Simulation summary

clean monoclinic ZrO2(001), ordered monolayer of the amine C6H7N (R-NH2 → RNH2*, R = phenyl), 2.48 molecules per nm², 2 per cell
functional: rev-vdW-DF2
remark: this kind of calculation missed its lab check; such tilts were far too large; includes a rearrangement of the surface
average inclination of the tails to the substrate normal: 38.5 degrees

unmodified NiAl (110) surface, ordered monolayer of the amine C6H7N (R-NH2 → RNH2*, R = phenyl), 3.46 molecules per nm², 2 per cell
functional: rev-vdW-DF2
remark: this kind of calculation missed its lab check; such tilts were far too large
average inclination of the tails to the substrate normal: 45.5 degrees